Simulation summary

## freestanding (110)-oriented ZrO₂ thin film 8 cation layers thick, cut from the ferroelectric orthorhombic Pca2_1 phase, polar along c, each face carrying 1 H₂O per 37 Å² surface cell
r2SCAN+rVV10 results
remark: not checked against measurements
surface stress along the 5.08 Å cell edge (tensile positive): -1.51 N/m
surface stress perpendicular to the 5.08 Å cell edge (tensile positive): 0.94 N/m
absolute off-diagonal component of the surface stress tensor, with one axis along the 5.08 Å cell edge: 0.01 N/m